First-principles data

| compound | symmetry | theory | result |
|---|---|---|---|
| BaAgAuSb<sub>2</sub> | P4/nmm | r2SCAN+rVV10 | mean Bader charge (Ba) 1.34 e; mean Bader charge (Ag) -0.17 e; mean Bader charge (Au) -0.80 e; mean Bader charge (Sb) -0.18 e |
| Hf10AuSn7 | P-31m | r2SCAN | mean Bader charge (Hf) 1.13 e; mean Bader charge (Au) -1.55 e; mean Bader charge (Sn) -1.40 e |
| SrPtAl<sub>3</sub> | Pnma | r2SCAN | mean Bader charge (Sr) 1.26 e; mean Bader charge (Pt) -4.24 e; mean Bader charge (Al) 0.99 e |
| pyrochlore Er<sub>2</sub>Ru<sub>2</sub>O<sub>7</sub> | - | r2SCAN | mean Bader charge (Er) 2.23 e; mean Bader charge (Ru) 1.90 e; mean Bader charge (O) -1.18 e |
| Lu<sub>3</sub>Pt<sub>4</sub> | R-3 | r2SCAN | mean Bader charge (Lu) 1.75 e; mean Bader charge (Pt) -1.31 e |
| Cs2TlBaBr5 | Cmc21 | r2SCAN+rVV10 | mean Bader charge (Cs) 0.85 e; mean Bader charge (Tl) 0.64 e; mean Bader charge (Ba) 1.55 e; mean Bader charge (Br) -0.78 e |
| Mg4PdAu5 | P4/mmm | r2SCAN | mean Bader charge (Mg) 1.62 e; mean Bader charge (Pd) -0.12 e; mean Bader charge (Au) -1.28 e |
| Au<sub>3</sub>InSn | Pmmn | r2SCAN | mean Bader charge (Au) -0.53 e; mean Bader charge (In) 0.81 e; mean Bader charge (Sn) 0.77 e |